Sr2CaRh3O8 (space group R3m) | HSE06 | calculated lowest direct bandgap: 0.23 eV
WMo3Fe8 (space group P3m1) | r2SCAN | density of states at the Fermi energy including spin-orbit interaction: 0.69 per eV per atom
ZnGeTeO6 (space group P312) | r2SCAN | electric field gradient V_zz at Zn: -0.50 ×10²¹ V/m² | EFG asymmetry (Zn): 0.00 | Zn NQCC (absolute value): 1.47 MHz | highest Zn NQR frequency: 0.442 MHz | electric field gradient V_zz at Ge: 2.30 ×10²¹ V/m² | EFG asymmetry (Ge): 0.00
K3Pr2SmO6 (space group C2/m) | r2SCAN shifted to the HSE06 gap | RI (λ = 589 nm, ⊥ ab plane): 1.81 | refractive index at 589 nm for light polarized along a: 1.91 | refractive index at 589 nm for light polarized along b: 1.91
Ca2MgAsN (space group P4/mmm) | r2SCAN | stiffness matrix element C11: 159 GPa | stiffness matrix element C12: 18.1 GPa | stiffness matrix element C13: 35.8 GPa | stiffness matrix element C33: 167 GPa | stiffness matrix element C44: 67.4 GPa | stiffness matrix element C66: 47.7 GPa
Zn4B2S6O25 (space group P-3) | r2SCAN | rigidity modulus: 38.2 GPa | elastic modulus: 96.2 GPa | Poisson's ratio: 0.26 | theoretical density: 3.49 g/cc | K: 66.2 GPa | A_U: 0.37
K3Pa3PuSe8 (space group R-3m) | r2SCAN+rVV10 | formation energy per atom: -1.64 eV atom⁻¹
RbRhF4 (space group I4/mcm) | r2SCAN | DOS effective mass m_d* of the conduction band: 6.4 m_0 | effective density of states for electrons at T = 300 K: 4e+20 cm⁻³ | energy separation to the next conduction band: 0.81 eV | m_h*: 4.6 m_0 | valence-band density-of-states effective mass: 19 m_0 | effective valence band density of states (300 K): 2e+21 cm⁻³
Rb2PtNp3O12 (space group R-3m) | r2SCAN | V/N: 17.3 Å^3/atom
Nb6RhAl (space group Pm-3) | r2SCAN | mean Bader atomic volume of niobium: 16.8 Å³ | mean Bader atomic volume of rhodium: 21.3 Å³ | mean Bader atomic volume of aluminum: 15.2 Å³
Na3LiZn2H8 (space group P-3m1) | r2SCAN | Zn NQCC (absolute value): 12.2 MHz | highest Zn NQR frequency: 3.66 MHz
La3RuPd (space group P-1) | r2SCAN | distance between the nearest lanthanum and ruthenium atoms: 2.57 Å | Pd–Pd nearest-neighbor distance: 2.84 Å
ZrCu4Al8 (space group I4/mmm) | r2SCAN (remark: metallic, and in good metals electrons carry most of the heat) | K/μ: 1.80 | longitudinal wave speed c_L: 6.63 km/s | shear wave velocity: 3.74 km/s | average sound velocity: 4.16 km/s | Debye temperature: 509 K | κ_ph,min: 1.3 W/(m K)
C11H17Cl3O4 (space group P21) | r2SCAN+rVV10 | average electron effective mass: 6.40 m_0
Sc2PtZn3 (space group Fmmm) | r2SCAN | mean Bader atomic volume of scandium: 11.2 Å³ | mean Bader atomic volume of platinum: 26.4 Å³ | mean Bader atomic volume of zinc: 17.5 Å³
VCrMnGe (space group F-43m) | r2SCAN | rigidity modulus: 94.7 GPa | elastic modulus: 244 GPa | Poisson's ratio: 0.29 | theoretical density: 7.74 g/cc | K: 190 GPa | A_U: 0.92